Task: estimate the transition-state theory on r²SCAN+rVV10 result for MoCl5 adsorbed on a full inhibitor layer of benzenethiol (bound by PhSH + OH* → C6H5S* + H2O; 2.7 per nm²) on amorphous Al2O3 surface bearing 7.2 OH groups per nm² (cell footprint 1.11 nm²) (remark: not checked against measurements; one patch of a glass that a learned potential made; the slab has a lower form; with estimated vibrations).
Answer: molecular desorption activation energy from the local Arrhenius slope at 400 °C 1.58 eV, log10 of the pre-exponential for desorption of the adsorbed molecule without reaction, in s⁻¹, at 400 °C 19.4, log10 of the rate constant for non-dissociative desorption in s⁻¹ at 250 °C 4.2, log10 of the rate constant for non-dissociative desorption in s⁻¹ at 400 °C 7.6 and log10 of the rate constant for non-dissociative desorption in s⁻¹ at 550 °C 9.7

Task: estimate the transition-state theory on r²SCAN+rVV10 result for tricarbonyl(trimethylenemethane)ruthenium adsorbed on a full inhibitor layer of HCOOH (bound by HCOOH + NH2* → CHO2* + NH3; 4.3 per nm²), less one molecule per cell, on a-Si3N4 with an areal density of 4.3 per nm² for NH2 and 4.3 per nm² for NH (cell footprint 1.16 nm²) (remark: not checked against measurements; one patch of a glass that a learned potential made; the slab has a lower form; with estimated vibrations).
Answer: molecular desorption activation energy from the local Arrhenius slope at 250 °C 0.55 eV, log10 of the pre-exponential for desorption of the adsorbed molecule without reaction, in s⁻¹, at 250 °C 17.6, log10 of the rate constant for non-dissociative desorption in s⁻¹ at 150 °C 11.0, log10 of the rate constant for non-dissociative desorption in s⁻¹ at 250 °C 12.3 and log10 of the rate constant for non-dissociative desorption in s⁻¹ at 350 °C 13.1

Task: estimate the transition-state theory on r²SCAN+rVV10 result for bis(acetylacetonato)dioxomolybdenum adsorbed on a full inhibitor layer of aniline (bound by aniline → C6H6N* + ½ H2; 2.6 per nm²), less one molecule per cell, on bare (110) face of molybdenum (cell footprint 1.54 nm²) (remark: not checked against measurements; with estimated vibrations).
Answer: molecular desorption activation energy from the local Arrhenius slope at 250 °C 5.55 eV, log10 of the pre-exponential for desorption of the adsorbed molecule without reaction, in s⁻¹, at 250 °C 22.2, log10 of the rate constant for non-dissociative desorption in s⁻¹ at 150 °C -43.9, log10 of the rate constant for non-dissociative desorption in s⁻¹ at 250 °C -31.3 and log10 of the rate constant for non-dissociative desorption in s⁻¹ at 350 °C -22.7

Task: estimate the transition-state theory on optB88-vdW//r²SCAN+rVV10 result for SiH4 adsorbed on amorphous HfO2 surface bearing 6.7 OH groups per nm² (cell footprint 1.19 nm²) (remark: not checked against measurements; one patch of a glass that a learned potential made).
Answer: molecular desorption activation energy from the local Arrhenius slope at 250 °C 0.32 eV, log10 of the rate constant for non-dissociative desorption in s⁻¹ at 150 °C 10.4, log10 of the rate constant for non-dissociative desorption in s⁻¹ at 250 °C 11.2, log10 of the rate constant for non-dissociative desorption in s⁻¹ at 350 °C 11.7 and log10 of the rate constant for non-dissociative desorption in s⁻¹ at 450 °C 12.0

Task: estimate the transition-state theory on optB88-vdW//r²SCAN+rVV10 result for (benzene)(1,3-cyclohexadiene)ruthenium adsorbed on a full inhibitor layer of butanethiol (bound by BuSH → C4H9S* + ½ H2; 5.7 per nm²), less one molecule per cell, on bare (0001) face of ruthenium (cell footprint 1.57 nm²) (remark: not checked against measurements; with estimated vibrations).
Answer: molecular desorption activation energy from the local Arrhenius slope at 250 °C 0.73 eV, log10 of the rate constant for non-dissociative desorption in s⁻¹ at 150 °C 9.2, log10 of the rate constant for non-dissociative desorption in s⁻¹ at 250 °C 10.9 and log10 of the rate constant for non-dissociative desorption in s⁻¹ at 350 °C 12.0

Task: estimate the transition-state theory on rev-vdW-DF2//r²SCAN+rVV10 result for MoCl5 adsorbed on bare (111) face of platinum (cell footprint 1.07 nm²) (remark: this method missed its lab check on desorption; includes a change of the surface's moments; its electronic state is in doubt).
Answer: molecular desorption activation energy from the local Arrhenius slope at 250 °C 2.42 eV, log10 of the rate constant for non-dissociative desorption in s⁻¹ at 150 °C -10.7, log10 of the rate constant for non-dissociative desorption in s⁻¹ at 250 °C -5.1, log10 of the rate constant for non-dissociative desorption in s⁻¹ at 350 °C -1.4 and log10 of the rate constant for non-dissociative desorption in s⁻¹ at 450 °C 1.2

Task: estimate the transition-state theory on rev-vdW-DF2//r²SCAN+rVV10 result for MoOF4 adsorbed on a full inhibitor layer of acetylacetone (enol) (bound by Hacac → C5H7O2* + ½ H2; 3.4 per nm²) on TiN (100), bare (cell footprint 1.78 nm²) (remark: not checked against measurements; each molecule is taken to wait as the bound ion; its electronic state is in doubt; the adsorbed precursor is ionized, so this holds only at about one per cell; with estimated vibrations).
Answer: molecular desorption activation energy from the local Arrhenius slope at 400 °C 1.29 eV, log10 of the rate constant for non-dissociative desorption in s⁻¹ at 250 °C 3.5, log10 of the rate constant for non-dissociative desorption in s⁻¹ at 400 °C 6.3 and log10 of the rate constant for non-dissociative desorption in s⁻¹ at 550 °C 8.0

Task: estimate the transition-state theory on ωB97M-V//r²SCAN+rVV10 result for (tert-butylimido)tris(dimethylamido)tantalum adsorbed on amorphous SiO2 with a methylated surface, used as a model of SiOCH, having 2.8 Si-CH3 and 1.4 OH per square nanometer (cell footprint 1.45 nm²) (remark: not checked against measurements; one patch of a glass that a learned potential made; the slab may have a lower form).
Answer: molecular desorption activation energy from the local Arrhenius slope at 250 °C 1.09 eV, log10 of the rate constant for non-dissociative desorption in s⁻¹ at 150 °C 9.0 and log10 of the rate constant for non-dissociative desorption in s⁻¹ at 250 °C 11.5

Q: What does transition-state theory on optB88-vdW//r²SCAN+rVV10 give for tetrakis(tert-butoxo)hafnium adsorbed on a full inhibitor layer of pyridine (bound by pyridine → C5H4N* + ½ H2; 4.7 per nm²), less one molecule per cell, on bare W(110) (1.48 nm² cell) (remark: not checked against measurements; with estimated vibrations)?
A: The molecular desorption activation energy from the local Arrhenius slope at 250 °C is 1.25 eV, the log10 of the rate constant for non-dissociative desorption in s⁻¹ at 150 °C is 5.9, the log10 of the rate constant for non-dissociative desorption in s⁻¹ at 250 °C is 8.8 and the log10 of the rate constant for non-dissociative desorption in s⁻¹ at 350 °C is 10.7.

Task: estimate the transition-state theory on rev-vdW-DF2//r²SCAN+rVV10 result for MoCl5 adsorbed on a full inhibitor layer of acetic acid (bound by AcOH → C2H3O2* + ½ H2; 6.8 per nm²) on bare (0001) face of cobalt (cell footprint 1.47 nm²) (remark: not checked against measurements; each molecule is taken to wait as the bound ion; the adsorbed precursor is ionized, so this holds only at about one per cell; with estimated vibrations).
Answer: molecular desorption activation energy from the local Arrhenius slope at 400 °C 1.18 eV, log10 of the rate constant for non-dissociative desorption in s⁻¹ at 250 °C 5.4, log10 of the rate constant for non-dissociative desorption in s⁻¹ at 400 °C 8.0 and log10 of the rate constant for non-dissociative desorption in s⁻¹ at 550 °C 9.6

Q: What does transition-state theory on r²SCAN+rVV10 give for bis(ethylcyclopentadienyl)ruthenium adsorbed on a full inhibitor layer of 2,2,6,6-tetramethyl-3,5-heptanedione (enol) (bound by Hthd → C11H19O2* + ½ H2; 1.3 per nm²) on bare Cu(111) (1.48 nm² cell) (remark: not checked against measurements; the inhibitors move aside, over an unknown barrier; with estimated vibrations)?
A: The molecular desorption activation energy from the local Arrhenius slope at 250 °C is 0.65 eV, the log10 of the pre-exponential for desorption of the adsorbed molecule without reaction, in s⁻¹, at 250 °C is 18.2, the log10 of the rate constant for non-dissociative desorption in s⁻¹ at 150 °C is 10.5, the log10 of the rate constant for non-dissociative desorption in s⁻¹ at 250 °C is 12.0 and the log10 of the rate constant for non-dissociative desorption in s⁻¹ at 350 °C is 13.0.

Q: What does transition-state theory on r²SCAN+rVV10 give for pyridine adsorbed on amorphous TiO2 with 4.1 OH per nm² (1.46 nm² cell) (remark: not checked against measurements; one patch of a glass that a learned potential made)?
A: The molecular desorption activation energy from the local Arrhenius slope at 250 °C is 1.25 eV, the log10 of the pre-exponential for desorption of the adsorbed molecule without reaction, in s⁻¹, at 250 °C is 17.1, the log10 of the rate constant for non-dissociative desorption in s⁻¹ at 150 °C is 2.1, the log10 of the rate constant for non-dissociative desorption in s⁻¹ at 250 °C is 5.0, the log10 of the rate constant for non-dissociative desorption in s⁻¹ at 350 °C is 6.9 and the log10 of the rate constant for non-dissociative desorption in s⁻¹ at 450 °C is 8.3.